compound, space group, theory, result, lab value
Tl₂O₃, #167, DFT-r2SCAN, crystallographic density Dx 10.52 g/cm3; E_hull (compound itself excluded from the hull) 23 meV/atom; cohesive energy 3.27 eV/atom; total density of states (TDOS) at EF 0.05 per eV per atom, "Tl2O3 (Ia-3): density = 10.19 g/cm³, cohesive energy = 3.12 eV per atom (heats of formation)"
Zr₂Mn₁₂GaSn₁₁, #187, DFT-r2SCAN, enthalpy of formation -0.15 eV/atom, -